Calculated properties

SevenNet-l3i5 (machine-learned potential) run on CsCl-type TiRu, niobium-on-ruthenium substitution (Nb_Ru), 1 in 16 finished: substitutional energy = 1.9 eV
DFT-LDA run on (311) β1-Ni3Si surface, 5.2 Å film finished: work function φ = 4.8 eV
r2SCAN meta-GGA run on Be2Cu4Sn2PS7 (Imm2), close pair finished: shortest P···P pair distance d_min = 3.153 Å
DFT (PBEsol) run on Co3Ni2 (R-3m), (10-11) surface, 4.2 Å film finished: γ_surf = 2.8 J m⁻²
HSE06 hybrid DFT run on Sr2Cu3Al6 (P31m) finished: near-Fermi-level density of states (DOS, window half-width ≈ 0.4 eV) = 0.353 states/eV per atom
HSE06 hybrid DFT run on CaMgSn2O6 (R3) finished: volumetric mass density = 5.392 g/cc, ⟨dNN⟩ = 2.070 Å, lattice parameter a = 5.399 Å, c lattice constant = 14.56 Å, mean nearest-neighbour (NN) distance of calcium for a coordination number of 6 = 2.357 Å, mean nearest-neighbour (NN) distance of magnesium for a coordination number of 6 = 2.159 Å
r2SCAN meta-GGA run on Ba4As (Pm-3m) finished: lattice parameter a = 6.564 Å
HSE06 hybrid DFT run on LaGe (Pnma), Ga substituting for Ge, 25% Ga finished: near-Fermi-level density of states (DOS, window half-width ≈ 0.4 eV) = 0.660 states/eV per atom
DFT-LDA run on TaCo2 (Fd-3m), W substituting for Ta, 1 in 8 finished: near-Fermi-level density of states (DOS, window half-width ≈ 0.4 eV) = 1.452 states/eV per atom, spin polarization around the Fermi energy = -5.04 %, maximum spin magnetic moment on a single atom = 0.191 Bohr magnetons
DFT (PBEsol) run on Al3N2As (I-4m2), selenium-on-arsenic substitution (Se_As), under -0.75% of biaxial strain in the (001) plane (on the ordered crystal's own axes), 11.1% Se finished: near-Fermi-level density of states (DOS, window half-width ≈ 0.4 eV) = 0.137 states/eV per atom
DFT (PBEsol) run on WCr (Imma) finished: formation energy per atom = 0.1 eV per atom
r2SCAN+SOC run on Hf5Si3 (P63/mcm) finished: near-Fermi-level density of states (DOS, window half-width ≈ 0.4 eV) = 0.465 states/eV per atom
PBEsol+D3 run on Mg2CdHgTe4 (I-4), bismuth-on-tellurium substitution (Bi_Te), 1 in 16 (remark: doubtful) finished: calculated width of the largest electronic gap close to EF = 0.778 eV
GAM run on InGa2P3 (Pmn21), neutral Ga-on-P antisite (next to 4 Ga), 24-atom cell, from the pure elements (remark: doubtful) finished: formation energy E_f = 2.4 eV
r2SCAN meta-GGA run on La6Sc3Pd2Ir10Sb9 (C2), middle pair finished: near-Fermi-level density of states (DOS, window half-width ≈ 0.4 eV) = 0.625 states/eV per atom, defect pairing energy (negative when pairing is favourable) = 0.076 eV
DFT (PBEsol) run on SrPt2SnAs (P21/m), (010) surface, 6.7 Å film finished: near-Fermi-level density of states (DOS, window half-width ≈ 0.2 eV) = 0.606 states/eV per atom